Relaxed structures from a DFT study of interstitial H near the interface of amorphous La2O3 on amorphous SiO2

They can include metastable forms and reference structures, such as a clean host or a free molecule. Learned potentials proposed many of the starting structures, and made any amorphous part.

A periodic cell (HLa36O124Si35, net moment 1 μB), relaxed in r2SCAN:
196
Lattice="11 0 0 0 11 0 0 0 26.0342" pbc="T T T"
O 4.572 5.75 0.028
Si 1.353 3.879 0.065
La 4.867 10.442 0.066
O 5.713 8.091 0.261
O 0.927 8.177 0.354
La 1.301 0.859 0.469
O 7.38 10.823 0.564
O 9.945 0.406 0.821
La 8.701 2.968 0.779
O 2.718 3.328 0.827
O 0.104 3.281 0.904
La 10.313 6.418 0.931
O 2.982 10.452 1.099
La 2.795 6.999 1.395
O 6.093 3.214 1.516
O 8.754 4.957 2.206
La 7.227 8.948 2.411
O 5.357 10.531 2.435
O 0.891 6.093 2.608
O 9.508 8.296 2.598
O 8.583 2.007 2.84
La 6.42 5.264 2.759
O 1.272 0.938 2.932
O 4.066 5.668 2.928
La 10.029 0.01 3.298
La 2.661 3.763 3.327
La 6.351 1.48 3.435
O 2.737 8.278 3.389
La 3.086 10.601 3.48
O 6.404 7.439 3.959
O 4.081 2.199 4.097
La 9.555 3.877 4.279
La 0.176 7.56 4.25
O 7.874 10.256 4.332
O 6.929 3.965 4.529
O 0.94 3.605 4.887
La 4.024 7.108 4.945
O 0.361 9.832 4.916
O 10.019 1.6 5.063
O 3.553 4.877 5.609
O 10.011 5.758 5.658
O 6.247 1.3 5.819
La 1.144 1.452 5.845
La 7.467 8.524 5.983
O 2.955 10.735 5.996
O 1.823 7.334 6.088
La 5.3 3.448 6.156
La 8.441 0.985 6.558
La 1.414 5.089 6.745
O 5.306 8.16 6.747
La 1.305 9.356 7.121
O 8.721 3.147 7.521
O 9.187 8.059 7.527
La 4.825 10.668 7.462
O 10.652 0.184 7.712
O 1.473 2.789 7.746
O 7.349 10.223 7.676
La 8.858 5.734 7.855
O 6.231 5 8.079
O 4.96 2.032 8.251
O 10.936 5.278 8.625
O 3.003 9.691 8.639
O 2.904 5.397 8.858
H 6.496 9.376 8.895
La 4.84 6.777 8.983
La 10.534 2.835 9.206
La 7 2.992 9.228
La 9.363 9.771 9.19
La 3.148 2.965 9.388
O 5.772 9.112 9.516
O 8.834 1.357 9.965
O 8.615 4.436 10.112
La 1.208 6.075 10.457
O 0.323 8.899 10.476
O 1.136 3.721 10.752
O 2.53 1.236 10.893
La 2.584 9.836 10.876
O 6.043 6.556 11.144
O 3.238 7.377 11.063
O 6.521 2.459 11.536
O 4.14 3.82 11.532
O 8.505 9.927 11.466
La 6.479 8.805 11.748
La 8.073 5.413 12.049
La 8.521 1.201 12.202
O 4.85 10.508 12.325
Si 5.382 3.204 12.405
La 1.995 2.621 12.597
La 10.239 8.771 12.645
O 10.682 6.298 12.659
La 4.268 6.138 12.769
O 0.02 1.454 12.989
O 1.513 9.633 13.125
O 8.866 3.428 13.228
O 5.988 4.465 13.201
O 1.963 5.104 13.186
O 4.627 2.059 13.34
O 8.168 7.645 13.403
Si 4.75 0.441 13.618
Si 0.592 5.66 13.841
O 5.679 7.731 13.937
O 9.508 10.7 14.033
O 3.348 0.179 14.402
Si 10.608 0.798 14.431
O 6.107 0.27 14.543
Si 2.054 10.194 14.524
Si 9.476 3.524 14.708
O 10.788 4.51 14.679
Si 7.125 7.754 14.651
O 0.969 6.857 14.931
O 0.901 0.141 15.208
O 9.963 2.068 15.271
O 3.543 6.371 15.435
O 2.53 8.922 15.428
O 7.361 9.138 15.476
O 8.31 4.103 15.702
O 7.433 6.582 15.728
Si 2.246 7.377 15.77
Si 6.691 10.534 15.881
O 5.661 4.752 16.197
Si 7.259 5.129 16.38
Si 4.253 5.419 16.605
O 7.78 0.447 16.663
O 5.433 10.287 16.876
O 3.124 4.307 16.958
O 2.095 7.313 17.385
O 0.974 2.9 17.731
O 4.497 6.403 17.87
Si 8.278 1.166 18.016
O 7.612 5.169 17.977
O 9.889 1.346 18.095
O 7.56 2.606 18.187
Si 2.384 3.546 18.18
Si 3.35 7.425 18.421
Si 5.187 9.897 18.418
O 3.922 8.914 18.513
O 3.405 2.386 18.644
Si 10.756 2.551 18.748
O 9.765 3.83 18.927
Si 8.143 3.947 18.896
O 6.529 9.178 19.024
O 4.839 0.238 19.258
O 7.867 0.356 19.345
O 1.97 4.555 19.39
Si 3.767 1.309 19.79
O 2.892 6.948 19.869
Si 7.595 9.925 20.001
O 0.374 2.162 20.205
O 2.435 0.527 20.269
O 9.033 9.209 20.252
O 7.614 4.064 20.418
Si 2.52 5.536 20.549
O 4.405 2.158 21.019
Si 1.103 0.999 21.078
O 3.855 4.816 21.099
O 0.315 8.195 21.224
O 0.045 10.793 21.168
Si 10.248 9.406 21.332
O 6.802 10.133 21.39
O 1.492 5.928 21.75
Si 4.4 3.524 21.88
Si 7.454 3.801 21.997
Si 1.327 7.476 22.271
O 2.847 8.097 22.264
O 5.88 3.851 22.398
O 1.629 1.537 22.515
O 8.013 2.34 22.464
O 8.167 4.977 22.824
O 9.547 9.414 22.778
Si 6.295 10.076 22.891
O 4.744 9.675 23.114
O 3.492 3.322 23.209
Si 3.857 8.358 23.479
O 6.379 0.535 23.585
O 7.162 9.001 23.729
Si 2.445 2.171 23.77
O 4.881 7.167 23.838
O 0.814 7.75 23.777
Si 7.565 1.634 23.868
O 8.997 7.114 24.012
Si 8.745 8.688 23.951
Si 8.32 5.657 24.282
O 8.805 0.83 24.557
O 1.345 2.964 24.683
O 3.356 1.302 24.784
O 0.938 10.323 24.754
O 7.003 2.704 24.905
O 3.029 8.664 24.855
O 6.872 5.941 24.993
Si 1.319 8.81 24.97
O 9.222 4.882 25.325
Si 5.528 6.811 25.313
O 9.152 9.286 25.395
La 4.866 3.466 25.695
O 1.369 5.457 25.928
Si 8.819 10.82 25.877

A periodic cell (HLa36O124Si35, net moment 1 μB), relaxed in r2SCAN:
196
Lattice="11 0 0 0 11 0 0 0 26.0342" pbc="T T T"
O 4.561 5.791 0.044
Si 1.345 3.931 0.06
La 4.857 10.474 0.111
O 5.708 8.123 0.291
O 0.91 8.214 0.371
La 1.313 0.916 0.483
O 7.382 10.878 0.598
O 9.94 0.485 0.833
La 8.691 3.019 0.812
O 2.705 3.385 0.835
O 0.088 3.349 0.897
La 10.302 6.44 0.922
O 2.97 10.485 1.13
La 2.793 7.043 1.385
O 6.064 3.272 1.534
O 8.748 4.984 2.241
La 7.245 9.013 2.45
O 5.351 10.574 2.473
O 0.902 6.119 2.591
O 9.505 8.292 2.554
La 6.389 5.342 2.76
O 1.276 1.05 2.926
O 8.547 2.075 2.9
O 4.042 5.717 2.946
La 10.045 0.117 3.294
La 2.605 3.838 3.343
La 6.278 1.576 3.424
O 2.696 8.299 3.391
La 3.042 10.626 3.536
O 6.379 7.509 3.981
O 4.007 2.247 4.146
La 0.226 7.651 4.168
La 9.47 3.946 4.347
O 7.95 10.191 4.432
O 6.861 4.099 4.556
O 0.472 9.943 4.788
O 0.871 3.732 4.916
La 3.989 7.133 4.974
O 10.066 1.654 5.072
O 3.516 4.92 5.632
O 6.361 1.441 5.749
O 9.815 5.947 5.732
La 1.21 1.531 5.815
La 7.488 8.435 5.99
O 3.013 10.725 6.024
O 1.776 7.358 6.057
La 5.253 3.44 6.196
La 8.449 0.923 6.501
H 10.01 7.383 6.732
La 1.396 5.146 6.807
O 5.316 8.113 6.812
La 1.228 9.424 7.066
O 9.738 8.184 7.25
O 8.727 3.133 7.548
O 7.492 10.099 7.625
O 1.512 2.808 7.722
La 4.828 10.42 7.695
O 10.657 0.301 7.759
La 8.69 5.512 7.953
O 6.224 4.838 8.118
O 4.98 1.902 8.294
O 10.837 5.21 8.64
O 2.794 9.71 8.638
O 2.858 5.377 8.861
La 4.811 6.761 9.079
La 10.564 2.723 9.166
La 6.97 2.813 9.265
La 9.39 9.841 9.255
La 3.168 2.918 9.387
O 5.17 9.075 9.777
O 8.84 1.274 9.997
O 8.527 4.377 10.138
La 1.158 6.01 10.485
O 0.201 8.782 10.539
O 1.131 3.634 10.729
O 2.578 1.18 10.882
La 2.753 9.75 10.886
O 3.125 7.242 11.145
O 6.001 6.508 11.173
O 4.139 3.777 11.534
O 8.525 9.887 11.475
O 6.499 2.378 11.583
La 6.4 8.821 11.637
La 8.003 5.366 12.081
La 8.515 1.154 12.265
Si 5.364 3.16 12.426
O 4.844 10.508 12.411
La 1.993 2.548 12.578
O 10.659 6.255 12.65
La 10.268 8.756 12.684
La 4.236 6.095 12.815
O 10.986 1.455 13.019
O 1.545 9.689 13.119
O 5.982 4.422 13.212
O 1.92 5.022 13.213
O 8.831 3.397 13.251
O 4.593 2.055 13.389
O 8.168 7.598 13.369
Si 4.75 0.445 13.694
Si 0.559 5.621 13.846
O 5.663 7.73 13.893
O 9.504 10.69 14.071
O 3.363 0.176 14.5
Si 10.597 0.798 14.467
Si 2.056 10.206 14.544
O 6.123 0.318 14.598
Si 7.112 7.748 14.599
Si 9.437 3.512 14.733
O 10.727 4.52 14.717
O 0.951 6.844 14.91
O 0.897 0.148 15.231
O 9.938 2.062 15.305
O 3.516 6.372 15.444
O 2.489 8.913 15.438
O 7.357 9.132 15.429
O 8.26 4.087 15.712
O 7.394 6.578 15.698
Si 2.211 7.369 15.772
Si 6.707 10.519 15.897
O 5.626 4.756 16.205
Si 7.225 5.136 16.376
Si 4.223 5.426 16.619
O 7.8 0.409 16.702
O 5.451 10.256 16.89
O 3.092 4.32 16.974
O 2.064 7.308 17.389
O 0.954 2.907 17.755
O 4.469 6.413 17.881
Si 8.269 1.164 18.046
O 7.586 5.177 17.973
O 9.878 1.346 18.139
O 7.549 2.607 18.195
Si 2.36 3.562 18.201
Si 3.321 7.436 18.425
Si 5.172 9.896 18.433
O 3.897 8.924 18.515
O 3.389 2.41 18.664
Si 10.738 2.565 18.775
O 9.745 3.843 18.935
Si 8.123 3.959 18.895
O 6.503 9.181 19.068
O 4.816 0.248 19.254
O 7.839 0.37 19.378
O 1.942 4.574 19.408
Si 3.755 1.323 19.8
O 2.866 6.969 19.878
Si 7.573 9.937 20.033
O 0.36 2.19 20.235
O 2.421 0.548 20.285
O 9.015 9.226 20.277
O 7.597 4.088 20.419
Si 2.501 5.557 20.563
O 4.404 2.171 21.027
Si 1.091 1.02 21.097
O 3.839 4.831 21.1
O 0.303 8.22 21.243
O 0.03 10.816 21.185
Si 10.233 9.429 21.353
O 6.786 10.151 21.424
O 1.488 5.957 21.775
Si 4.391 3.543 21.881
Si 7.443 3.845 22.002
Si 1.319 7.509 22.291
O 2.839 8.133 22.285
O 5.868 3.881 22.402
O 1.624 1.551 22.534
O 8.011 2.393 22.487
O 8.142 5.037 22.823
O 9.532 9.442 22.799
Si 6.281 10.12 22.925
O 4.729 9.722 23.149
O 3.488 3.342 23.213
Si 3.845 8.401 23.502
O 6.367 0.589 23.598
Si 2.439 2.199 23.782
O 0.803 7.792 23.793
O 7.15 9.055 23.775
Si 7.555 1.684 23.887
O 4.874 7.214 23.86
Si 8.733 8.734 23.984
O 8.979 7.158 24.057
Si 8.3 5.694 24.292
O 8.793 0.874 24.57
O 1.341 3.001 24.687
O 3.348 1.339 24.808
O 0.931 10.366 24.778
O 6.995 2.749 24.93
O 3.015 8.697 24.879
O 6.855 5.973 25.009
Si 1.304 8.851 24.989
O 9.199 4.906 25.326
Si 5.52 6.852 25.333
O 9.154 9.343 25.419
La 4.852 3.51 25.697
O 1.367 5.506 25.904
Si 8.816 10.877 25.896

A periodic cell (HLa36O124Si35, charge +1), relaxed in r2SCAN:
196
Lattice="11 0 0 0 11 0 0 0 26.0342" pbc="T T T"
Si 1.354 3.916 0.071
O 4.568 5.804 0.066
La 4.854 10.492 0.056
O 5.721 8.137 0.282
O 0.912 8.208 0.359
La 1.315 0.892 0.488
O 7.384 10.887 0.581
O 9.943 0.478 0.831
La 8.697 3.007 0.781
O 2.72 3.374 0.84
O 0.1 3.346 0.926
La 10.321 6.43 0.882
O 2.987 10.469 1.127
La 2.799 7.067 1.38
O 6.066 3.287 1.535
O 8.757 5.004 2.21
La 7.235 9.023 2.389
O 5.364 10.596 2.45
O 0.908 6.123 2.575
O 9.506 8.369 2.592
La 6.406 5.347 2.752
O 8.563 2.082 2.885
O 1.282 0.978 2.966
O 4.058 5.75 2.956
La 10.033 0.081 3.294
La 2.646 3.863 3.323
La 6.3 1.584 3.404
O 2.686 8.321 3.41
La 3.117 10.637 3.51
O 6.382 7.533 3.963
O 4.007 2.242 4.139
La 0.229 7.646 4.162
La 9.532 3.952 4.259
O 7.906 10.25 4.402
O 6.891 4.102 4.56
O 0.903 3.735 4.878
O 0.344 9.908 4.909
La 3.999 7.15 4.972
O 10.074 1.676 5.07
O 3.53 4.942 5.633
O 9.861 5.931 5.714
O 6.327 1.435 5.752
La 1.229 1.53 5.755
La 7.496 8.477 5.919
O 1.766 7.374 6.078
O 2.996 10.714 6.061
La 5.269 3.46 6.188
La 8.423 0.964 6.457
La 1.392 5.147 6.78
O 5.368 8.143 6.8
H 9.983 7.414 6.905
La 1.284 9.43 7.093
O 9.515 8.047 7.494
O 8.713 3.121 7.592
O 7.52 10.136 7.613
O 1.538 2.807 7.687
La 4.89 10.433 7.709
O 10.665 0.331 7.838
La 8.677 5.466 7.865
O 6.238 4.888 8.097
O 5.025 1.932 8.324
O 10.832 5.19 8.625
O 2.901 9.528 8.656
O 2.852 5.4 8.868
La 10.604 2.701 9.134
La 4.773 6.839 9.083
La 9.385 9.955 9.246
La 6.97 2.88 9.316
La 3.18 2.939 9.36
O 5.34 9.097 9.748
O 8.864 1.314 10.056
O 8.464 4.542 10.148
La 1.165 6.006 10.458
O 0.186 8.772 10.556
O 1.133 3.647 10.709
O 2.526 1.179 10.82
La 2.69 9.769 10.897
O 6.098 6.584 11.141
O 3.181 7.274 11.132
O 4.151 3.775 11.513
O 8.506 9.832 11.453
O 6.502 2.365 11.622
La 6.347 8.876 11.721
La 7.991 5.355 12.171
La 8.511 1.144 12.304
Si 5.351 3.154 12.434
O 4.736 10.517 12.428
La 1.975 2.558 12.551
O 10.631 6.261 12.634
La 10.272 8.766 12.715
La 4.234 6.103 12.814
O 0.006 1.44 13.052
O 1.537 9.703 13.131
O 5.961 4.427 13.213
O 1.912 5.051 13.156
O 8.828 3.365 13.266
O 4.556 2.064 13.393
O 8.159 7.614 13.375
Si 4.701 0.455 13.717
Si 0.551 5.627 13.818
O 5.656 7.702 13.919
O 9.492 10.692 14.073
O 3.328 0.202 14.545
Si 10.597 0.785 14.496
O 6.099 0.302 14.575
Si 7.111 7.747 14.62
Si 2.045 10.198 14.57
Si 9.449 3.499 14.745
O 10.744 4.501 14.679
O 0.945 6.844 14.883
O 0.865 0.097 15.273
O 9.943 2.055 15.325
O 3.504 6.337 15.423
O 2.508 8.887 15.418
O 7.342 9.142 15.428
O 8.277 4.1 15.708
O 7.414 6.578 15.705
Si 2.21 7.347 15.76
Si 6.69 10.53 15.898
O 5.637 4.755 16.193
Si 7.232 5.136 16.386
Si 4.224 5.406 16.611
O 7.788 0.429 16.681
O 5.437 10.271 16.889
O 3.102 4.294 16.969
O 2.059 7.288 17.374
O 0.948 2.9 17.75
O 4.467 6.407 17.86
Si 8.26 1.164 18.04
O 7.588 5.176 17.978
O 9.87 1.343 18.137
O 7.544 2.608 18.193
Si 2.359 3.545 18.199
Si 3.317 7.425 18.412
Si 5.161 9.89 18.431
O 3.887 8.915 18.492
O 3.381 2.39 18.667
Si 10.734 2.558 18.776
O 9.741 3.837 18.941
Si 8.12 3.955 18.901
O 6.495 9.168 19.053
O 4.808 0.232 19.266
O 7.824 0.356 19.36
O 1.945 4.566 19.398
Si 3.747 1.309 19.808
O 2.869 6.957 19.867
Si 7.568 9.923 20.018
O 0.362 2.185 20.233
O 2.414 0.533 20.296
O 9.012 9.219 20.267
O 7.583 4.086 20.421
Si 2.498 5.548 20.555
O 4.394 2.16 21.035
Si 1.083 1.013 21.1
O 3.83 4.821 21.106
O 0.309 8.222 21.23
O 0.015 10.817 21.188
Si 10.23 9.422 21.342
O 6.783 10.134 21.412
O 1.483 5.953 21.764
Si 4.381 3.533 21.886
Si 7.431 3.844 22.002
Si 1.321 7.505 22.276
O 2.846 8.121 22.278
O 5.858 3.871 22.413
O 1.615 1.544 22.541
O 8.007 2.394 22.484
O 8.127 5.039 22.822
O 9.533 9.421 22.792
Si 6.288 10.102 22.915
O 3.481 3.332 23.224
O 4.736 9.71 23.157
Si 3.85 8.385 23.496
O 6.38 0.568 23.595
Si 2.434 2.184 23.786
O 0.805 7.791 23.782
O 7.153 9.033 23.766
Si 7.557 1.675 23.878
O 4.878 7.199 23.863
Si 8.736 8.721 23.98
O 8.988 7.146 24.085
Si 8.3 5.683 24.292
O 8.805 0.883 24.566
O 1.338 2.975 24.708
O 3.349 1.322 24.81
O 0.937 10.363 24.781
O 6.988 2.731 24.929
O 3.018 8.688 24.873
O 6.859 5.96 25.027
Si 1.308 8.845 24.975
O 9.208 4.884 25.313
Si 5.529 6.854 25.337
O 9.153 9.341 25.415
La 4.859 3.527 25.679
O 1.376 5.492 25.907
Si 8.823 10.878 25.884

A periodic cell (HLa36O124Si35, charge -1), relaxed in r2SCAN:
196
Lattice="11 0 0 0 11 0 0 0 26.0342" pbc="T T T"
Si 1.336 3.939 0.056
La 4.868 10.453 0.145
O 5.681 8.104 0.285
O 0.908 8.223 0.369
La 1.315 0.922 0.481
O 7.382 10.866 0.606
O 9.94 0.486 0.823
La 8.685 3.028 0.825
O 2.692 3.386 0.831
O 0.078 3.348 0.882
La 10.293 6.452 0.946
O 2.965 10.485 1.126
La 2.789 7.039 1.39
O 6.069 3.274 1.535
O 8.746 4.981 2.251
O 9.511 8.268 2.538
La 7.255 9.006 2.515
O 5.347 10.56 2.481
O 0.896 6.126 2.601
La 6.395 5.338 2.789
O 1.274 1.072 2.894
O 8.542 2.074 2.894
O 4.044 5.706 2.921
La 10.055 0.129 3.289
La 6.277 1.566 3.437
La 2.603 3.829 3.355
O 2.711 8.295 3.382
La 3.014 10.628 3.548
O 6.384 7.488 4.011
O 4.01 2.234 4.123
La 0.215 7.655 4.191
La 9.468 3.945 4.378
O 7.972 10.181 4.433
O 6.866 4.092 4.566
O 0.516 9.955 4.74
O 0.872 3.732 4.929
La 3.987 7.131 4.973
O 10.072 1.657 5.052
O 3.524 4.907 5.609
O 6.371 1.441 5.742
O 9.817 5.955 5.725
La 1.202 1.531 5.848
O 3.018 10.736 6.005
O 1.788 7.356 6.051
La 7.467 8.408 6.084
La 5.253 3.426 6.214
La 8.471 0.895 6.5
H 10.02 7.396 6.701
La 1.416 5.146 6.821
O 5.267 8.113 6.814
O 9.816 8.256 7.149
La 1.224 9.433 7.062
O 8.732 3.089 7.536
O 7.46 10.114 7.627
O 10.678 0.321 7.698
O 1.527 2.812 7.732
La 4.807 10.428 7.703
La 8.706 5.499 7.972
O 6.205 4.773 8.115
O 4.963 1.883 8.285
O 10.852 5.201 8.63
O 2.756 9.805 8.638
O 2.869 5.366 8.854
La 4.865 6.737 9.065
La 10.565 2.707 9.172
La 6.983 2.767 9.248
La 9.393 9.787 9.279
La 3.179 2.921 9.405
O 5.108 9.066 9.782
O 8.848 1.253 9.989
O 8.556 4.301 10.123
La 1.146 6.002 10.489
O 0.228 8.848 10.522
O 1.137 3.631 10.74
O 2.599 1.186 10.907
La 2.756 9.739 10.884
O 5.949 6.476 11.188
O 3.078 7.236 11.172
O 8.534 9.914 11.493
O 6.496 2.381 11.577
O 4.134 3.776 11.553
La 6.428 8.789 11.586
La 8.013 5.386 12.018
La 8.52 1.161 12.257
Si 5.372 3.166 12.433
O 4.891 10.512 12.397
La 2.004 2.541 12.591
O 10.687 6.247 12.667
La 10.257 8.742 12.661
La 4.23 6.094 12.813
O 10.981 1.458 13.013
O 1.544 9.675 13.128
O 8.842 3.418 13.243
O 5.99 4.423 13.221
O 1.93 4.993 13.267
O 4.609 2.053 13.398
O 8.173 7.586 13.379
Si 4.771 0.44 13.68
Si 0.567 5.613 13.872
O 5.662 7.738 13.89
O 9.513 10.684 14.084
O 3.383 0.157 14.484
Si 10.599 0.801 14.46
Si 2.06 10.209 14.54
O 6.133 0.322 14.606
Si 7.108 7.745 14.594
Si 9.433 3.518 14.727
O 10.717 4.532 14.752
O 0.956 6.841 14.934
O 0.916 0.176 15.222
O 9.934 2.066 15.299
O 7.358 9.123 15.44
O 3.525 6.392 15.462
O 2.478 8.928 15.465
O 8.249 4.076 15.716
O 7.379 6.579 15.706
Si 2.212 7.38 15.784
Si 6.714 10.513 15.894
O 5.62 4.749 16.218
Si 7.22 5.133 16.37
Si 4.224 5.433 16.625
O 7.805 0.399 16.709
O 5.456 10.257 16.893
O 3.087 4.33 16.978
O 2.067 7.312 17.405
O 0.956 2.908 17.758
O 4.472 6.41 17.897
Si 8.271 1.163 18.044
O 7.585 5.177 17.971
O 9.882 1.345 18.141
O 7.552 2.605 18.195
Si 2.359 3.569 18.202
Si 3.325 7.438 18.433
Si 5.175 9.899 18.432
O 3.903 8.925 18.523
O 3.389 2.418 18.668
Si 10.738 2.566 18.774
O 9.746 3.844 18.931
Si 8.123 3.959 18.89
O 6.505 9.187 19.074
O 4.815 0.253 19.251
O 7.842 0.377 19.383
O 1.937 4.581 19.41
Si 3.755 1.327 19.799
O 2.87 6.973 19.888
Si 7.574 9.945 20.036
O 0.358 2.191 20.235
O 2.419 0.552 20.281
O 9.015 9.23 20.274
O 7.603 4.086 20.417
Si 2.501 5.561 20.566
O 4.405 2.171 21.026
Si 1.091 1.022 21.098
O 3.84 4.83 21.094
O 0.293 8.217 21.243
O 0.033 10.815 21.184
Si 10.23 9.431 21.354
O 6.791 10.162 21.427
O 1.488 5.96 21.777
Si 4.393 3.544 21.88
Si 7.447 3.843 22
Si 1.313 7.511 22.293
O 2.826 8.148 22.277
O 5.871 3.883 22.392
O 1.625 1.558 22.53
O 8.013 2.391 22.485
O 8.146 5.033 22.821
O 9.521 9.451 22.794
Si 6.27 10.139 22.924
O 4.717 9.737 23.124
O 3.486 3.349 23.206
Si 3.838 8.416 23.491
O 6.349 0.609 23.59
Si 2.437 2.209 23.782
O 4.875 7.232 23.833
O 0.795 7.792 23.793
O 7.139 9.081 23.783
Si 7.55 1.689 23.888
O 8.953 7.167 24.03
Si 8.72 8.744 23.982
Si 8.288 5.701 24.29
O 8.777 0.862 24.564
O 1.337 3.017 24.674
O 3.345 1.35 24.804
O 0.928 10.368 24.762
O 6.997 2.76 24.926
O 3.011 8.701 24.869
O 6.834 5.971 24.991
Si 1.301 8.856 24.988
O 9.187 4.926 25.331
Si 5.497 6.846 25.313
O 9.155 9.341 25.416
La 4.845 3.501 25.717
O 1.354 5.513 25.905
Si 8.81 10.873 25.9
O 4.519 5.781 26.023

A periodic cell (HLa36O124Si35, charge +2, net moment 1 μB), relaxed in r2SCAN:
196
Lattice="11 0 0 0 11 0 0 0 26.0342" pbc="T T T"
La 4.9 10.448 0.007
Si 1.416 3.877 0.078
O 4.66 5.766 0.087
O 5.783 8.111 0.263
O 0.96 8.157 0.358
La 1.365 0.844 0.469
O 7.441 10.876 0.606
La 8.768 2.975 0.674
O 10.013 0.426 0.8
La 10.396 6.359 0.832
O 2.769 3.327 0.86
O 0.144 3.361 0.942
O 3.034 10.44 1.103
La 2.849 7.011 1.367
O 6.088 3.225 1.503
O 8.772 5.02 2.121
La 7.261 8.953 2.375
O 5.407 10.54 2.392
O 0.957 6.011 2.592
O 9.549 8.426 2.648
La 6.459 5.269 2.724
O 8.671 2.061 2.757
O 4.096 5.675 2.949
O 1.357 0.929 3.013
La 6.462 1.499 3.249
La 2.703 3.819 3.329
La 10.061 10.997 3.269
O 2.725 8.283 3.389
La 3.188 10.59 3.472
O 6.427 7.459 3.965
La 9.664 3.932 4.118
O 4.2 2.177 4.216
La 0.223 7.574 4.182
O 7.883 10.388 4.314
O 7.015 3.922 4.502
O 1.003 3.634 4.85
La 4.043 7.142 4.939
O 10.014 1.674 5.018
O 0.26 9.812 4.995
O 5.895 1.22 5.601
O 3.591 4.897 5.608
O 10.036 5.793 5.619
La 1.125 1.456 5.806
La 7.451 8.595 5.973
O 2.887 10.721 5.997
O 1.83 7.362 6.095
La 5.367 3.562 6.167
La 8.374 1.087 6.411
La 1.422 5.109 6.741
O 5.295 8.267 6.713
La 1.283 9.355 7.112
La 4.764 10.681 7.456
O 8.618 3.125 7.562
O 7.33 10.387 7.58
O 10.492 0.323 7.681
O 1.47 2.792 7.721
La 8.818 5.687 7.763
O 8.888 8.017 7.771
O 6.23 5.061 8.035
O 5.037 2.097 8.206
O 10.919 5.288 8.599
O 2.972 9.697 8.646
O 2.916 5.401 8.848
H 6.516 9.407 8.851
La 4.847 6.814 8.995
La 10.529 2.815 9.164
La 9.289 9.93 9.179
La 6.987 3.037 9.306
La 3.151 2.957 9.354
O 5.825 9.144 9.498
O 8.845 1.393 10.062
O 8.55 4.597 10.115
La 1.23 6.045 10.436
O 0.227 8.892 10.487
O 1.128 3.707 10.697
O 2.505 1.239 10.849
La 2.532 9.855 10.887
O 3.277 7.401 11.043
O 6.114 6.619 11.127
O 8.472 9.841 11.436
O 4.142 3.821 11.497
O 6.511 2.443 11.587
La 6.387 8.863 11.793
La 8.024 5.379 12.146
La 8.492 1.18 12.277
O 4.765 10.537 12.334
Si 5.349 3.201 12.412
La 1.964 2.631 12.57
O 10.623 6.321 12.61
La 10.247 8.807 12.689
La 4.245 6.152 12.777
O 0.028 1.445 13.013
O 1.922 5.149 13.079
O 1.501 9.665 13.13
O 8.844 3.393 13.232
O 5.956 4.476 13.191
O 4.572 2.08 13.35
O 8.135 7.653 13.352
Si 4.709 0.462 13.642
Si 0.56 5.682 13.781
O 5.66 7.723 13.933
O 9.504 10.707 14.039
O 3.324 0.197 14.445
O 6.096 0.278 14.516
Si 10.613 0.798 14.46
Si 2.045 10.193 14.548
O 10.789 4.504 14.606
Si 7.117 7.76 14.635
Si 9.477 3.521 14.709
O 0.951 6.868 14.873
O 0.878 0.112 15.243
O 9.965 2.074 15.282
O 3.512 6.338 15.396
O 2.533 8.898 15.4
O 7.359 9.157 15.423
O 8.316 4.127 15.679
O 7.448 6.588 15.696
Si 2.227 7.357 15.747
Si 6.689 10.547 15.869
O 5.663 4.768 16.163
Si 7.257 5.141 16.372
O 7.789 0.458 16.632
Si 4.243 5.408 16.584
O 3.128 4.288 16.939
O 5.441 10.288 16.863
O 2.078 7.294 17.357
O 0.966 2.909 17.723
O 4.484 6.409 17.832
Si 8.279 1.167 18.002
O 7.608 5.173 17.962
O 9.889 1.349 18.091
O 7.558 2.607 18.165
Si 2.385 3.538 18.171
Si 3.338 7.426 18.395
Si 5.181 9.892 18.408
O 3.909 8.915 18.471
O 3.401 2.375 18.632
Si 10.753 2.557 18.748
O 9.755 3.831 18.929
Si 8.135 3.946 18.884
O 6.518 9.165 19.019
O 4.836 0.23 19.251
O 7.858 0.342 19.317
O 1.986 4.555 19.378
Si 3.769 1.306 19.783
O 2.893 6.953 19.849
Si 7.593 9.915 19.986
O 0.383 2.176 20.202
O 2.441 0.529 20.28
O 9.033 9.207 20.256
O 7.582 4.059 20.399
Si 2.526 5.541 20.535
O 4.41 2.165 21.009
Si 1.104 1.007 21.072
O 3.859 4.827 21.104
O 0.336 8.214 21.229
O 0.04 10.808 21.157
Si 10.257 9.415 21.323
O 6.803 10.133 21.38
O 1.499 5.933 21.739
Si 4.401 3.528 21.87
Si 7.446 3.811 21.979
Si 1.345 7.478 22.264
O 2.877 8.077 22.277
O 5.877 3.848 22.415
O 1.623 1.533 22.524
O 8.019 2.354 22.456
O 8.162 5.001 22.789
O 9.573 9.431 22.782
Si 6.318 10.06 22.883
O 3.497 3.318 23.209
O 4.771 9.659 23.151
Si 3.888 8.33 23.488
O 6.412 0.514 23.597
O 7.188 8.983 23.719
Si 2.459 2.158 23.763
O 0.839 7.751 23.78
Si 7.581 1.635 23.85
O 4.916 7.145 23.864
Si 8.774 8.697 23.946
O 9.046 7.123 24.028
Si 8.36 5.664 24.243
O 8.832 0.867 24.567
O 1.376 2.934 24.724
O 3.383 1.294 24.782
O 0.986 10.317 24.785
O 7.012 2.701 24.896
O 3.063 8.635 24.873
O 6.934 5.939 25.01
Si 1.354 8.796 24.97
O 9.292 4.863 25.248
Si 5.597 6.819 25.327
O 9.163 9.305 25.396
La 4.892 3.495 25.624
O 1.464 5.453 25.896
Si 8.865 10.843 25.875
